Calculated properties

formula, symmetry, system, functional, remark, result
monoclinic InGa4BAs6, "Pm, no. 6", -, PBEsol0, -, strong-absorption onset (α = 10 μm⁻¹) 2.911 eV; reflectance (589 nm) 30.02 %; refractive index n (λ = 589 nm) 3.423; extinction coefficient at 589 nm 0.062; refractive index n (λ = 193 nm) 2.253; extinction coefficient at 193 nm 3.137
monoclinic SnSi2Ge3, "Pm, no. 6", -, rSCAN, doubtful: it includes the strain energy of another functional's geometry, E_f 0.06 eV/atom
Mg2ZnSb2, P3m1, "Ga substituting for Zn, 1 in 9", TASK, -, computed largest gap near E_F 0.587 eV; computed electronic gap between occupied and empty levels 0.000 eV
orthorhombic IrPTe, "Pbca, no. 61", "(001)-oriented surface, film 6.1 angstroms in thickness", rev-vdW-DF2, -, computed VBM–CBM gap 0.77 eV
Rh4Co5, I4/mmm, "(100) surface, 7.7 Å film", PBEsol, -, avg. NN distance r_NN 2.419 angstrom; vertical distance between the film's topmost and bottommost nuclei 6.442 angstrom; shortest interatomic contact 2.338 angstrom
TaW5Mo6, Immm, -, PBEsol, -, N(E) within ~0.4 eV of E_F 0.491 states/eV per atom
Sc6ReO12, R-3, "(11-20) surface, 9.2 Å film", HSE06, -, surface energy σ 1.19 J m⁻²
tetragonal Cs2BiCl5, "I4mm, no. 107", "Cs_{i}⁰, 32-atom supercell", PBEsol+D3, -, net spin magnetisation per cell 1 μ_B; largest local spin magnetic moment μ_spin 0.258 μ_B